Simulation summary

Formula, Symmetry, Method, Result
GaAl4As3N2, R3m, PET-OMAD-S (machine-learned potential), shear modulus (Hill average) 34.49 GPa; Young's modulus (Hill average) 91.39 GPa; elastic constant C11 121.2 GPa; elastic constant C12 66.23 GPa; elastic constant C13 54.95 GPa; elastic constant C33 199.8 GPa
Y6Si3TeS2, C2/m, MACE-MPA-0 (machine-learned potential), shear modulus (Hill average) 43.25 GPa; Young's modulus (Hill average) 108.0 GPa; highest zone-centre vibration of the computed cell 282.5 cm⁻¹; energy of mixing from Y2SiTe and Y2SiS in the P4/mmm structure 6.893 meV/atom; Poisson's ratio (Hill average) 0.249; longitudinal speed of sound in a polycrystal 5.315 km/s
Nb5Ag, Cmmm, MACE-MPA-0 (machine-learned potential), shear modulus (Hill average) 39.78 GPa; Young's modulus (Hill average) 109.9 GPa; Poisson's ratio (Hill average) 0.381; longitudinal speed of sound in a polycrystal 4.862 km/s; transverse speed of sound in a polycrystal 2.130 km/s; elastic Debye temperature 272.9 K
rhombohedral Cs3 F3 O3 Te1, R3, DFT (PBEsol), shear modulus (Hill average) 10.51 GPa; Young's modulus (Hill average) 28.33 GPa; elastic constant C11 45.38 GPa; elastic constant C12 26.46 GPa; elastic constant C13 25.78 GPa
Nb3CrC4, Pm-3m, SevenNet-0 (machine-learned potential), shear modulus (Hill average) 129.7 GPa; Young's modulus (Hill average) 341.6 GPa; highest zone-centre vibration of the computed cell 494.7 cm⁻¹; energy of mixing from NbC and CrC in the Fm-3m structure 101.1 meV/atom; Poisson's ratio (Hill average) 0.317; longitudinal speed of sound in a polycrystal 8.220 km/s
hexagonal potassium barium antimonide (KBaSb), P63/mmc, PET-OMat-S (machine-learned potential), shear modulus (Hill average) 10.23 GPa; Young's modulus (Hill average) 26.20 GPa; elastic constant C11 39.31 GPa; elastic constant C12 25.92 GPa; elastic constant C13 8.08 GPa; elastic constant C33 27.11 GPa
tetragonal C4 Ge1 Pb5, I-4m2, PET-MAD-S 1.6 (machine-learned potential), shear modulus (Hill average) 29.59 GPa; Young's modulus (Hill average) 77.60 GPa; elastic constant C11 120.8 GPa; elastic constant C12 32.41 GPa; elastic constant C13 54.26 GPa; elastic constant C33 93.04 GPa
tetragonal ordered TiCd0.75Hg0.25, I4/mmm, MACE-MPA-0 (machine-learned potential), shear modulus (Hill average) 39.69 GPa; Young's modulus (Hill average) 104.5 GPa; elastic constant C11 138.6 GPa; elastic constant C12 56.59 GPa; elastic constant C13 85.59 GPa; elastic constant C33 125.0 GPa
cubic cobalt zinc antimonide (CoZnSb), F-43m, MACE-MPA-0 (machine-learned potential), shear modulus (Hill average) 30.47 GPa; Young's modulus (Hill average) 82.18 GPa; elastic constant C11 124.2 GPa; elastic constant C12 73.69 GPa; elastic constant C44 34.54 GPa; Poisson's ratio (Hill average) 0.349
monoclinic B1 F5 Li1 Na1, C2/c, DFT (PBEsol), shear modulus (Hill average) 16.87 GPa; Young's modulus (Hill average) 42.19 GPa; highest zone-centre vibration of the computed cell 1060 cm⁻¹; Poisson's ratio (Hill average) 0.250; longitudinal speed of sound in a polycrystal 4.589 km/s; transverse speed of sound in a polycrystal 2.649 km/s
orthorhombic intermetallic Ca3Pd6SnPb2, Immm, MACE-MPA-0 (machine-learned potential), shear modulus (Hill average) 18.24 GPa; Young's modulus (Hill average) 49.99 GPa; highest zone-centre vibration of the computed cell 200.5 cm⁻¹; energy of mixing from CaPd2Sn and CaPd2Pb in the R-3m structure -3.337 meV/atom; Poisson's ratio (Hill average) 0.370; longitudinal speed of sound in a polycrystal 3.170 km/s
orthorhombic intermetallic Pt2CuAl, Cmmm, PET-MAD-S 1.6 (machine-learned potential), shear modulus (Hill average) 83.61 GPa; Young's modulus (Hill average) 218.1 GPa; energy relative to the I4/mmm structure 55.86 meV/atom; Poisson's ratio (Hill average) 0.304; longitudinal speed of sound in a polycrystal 4.539 km/s; transverse speed of sound in a polycrystal 2.408 km/s